DFT results

Mg2Cd2ZnS5 (Cm) was studied in HSE, where its unit-cell edge length a equals 13.36 Å, its b-axis length equals 4.026 Å and its unit-cell parameter c equals 9.883 Å.

A neutral vacancy on the zirconium sublattice (next to 3 Hf, 12 Zn and 1 Zr) in ordered Hf0.25Zr0.75Zn2 (No. 156) (36-atom cell, from the pure elements) was studied in HSE (remark: doubtful: it includes the strain energy of another functional's geometry), where its defect formation enthalpy ΔHf equals 1.59 eV.

A sheet of MnPt2Se6 was studied in HSE, where its ionisation energy equals 5.78 eV.

MnBa2B2O6 (No. 12) was studied in HISS (remark: not the ground state), where its electron effective mass m* equals 0.87 m_e.

Within PET-OMat-S (machine-learned potential), MoNb2Ti (No. 216) is found to have a formation energy of 0.00 eV/atom.

The (100) facet of europium hydride bromide (No. 129) (4.1 Å film) was studied in GGA-PBEsol, where its largest single-site spin moment (m_max) equals 6.702 μB.

Within GGA-PBEsol, a neutral vacancy on the silver sublattice (site 3 of 3) in Cu2Ag5 (No. 139) (35-atom cell, Ag-rich) is found to have a defect formation enthalpy ΔHf of 0.97 eV.

Nb2Zr2CN3 (No. 160) was studied in SevenNet-0 (machine-learned potential), where its c44 equals 121.2 GPa, its isotropic Poisson ratio (VRH) equals 0.351, its speed of sound (longitudinal, polycrystalline) equals 7.250 km s⁻¹, its transverse acoustic velocity vT in polycrystalline form equals 3.474 km s⁻¹ and its Debye temperature from elastic constants equals 511.4 K.

Within DFT-LDA, a neutral lanthanum antisite on the silver site in ZnAg2La5 (No. 140) (32-atom cell, from the pure elements) (remark: doubtful: it includes the strain energy of another functional's geometry) is found to have a defect formation enthalpy ΔHf of 0.65 eV.

Within EAM (force field), Al18Ni3Ti2Ta (No. 5) is found to have a cell volume per atom of 16.1 A^3/atom.

IrMnZrSi (No. 216) was studied in HSE, where its unit-cell edge length a equals 6.110 Å, its density equals 10.67 g/cm3, its average nearest-neighbor distance ⟨dNN⟩ equals 2.646 Å and its average distance between Si and its 8 nearest neighbours equals 2.646 Å.

A two-dimensional structure of CdCa2I6 (No. 12) (2 layers) was studied in TASK, where its calculated minimum direct band gap equals 4.057 eV.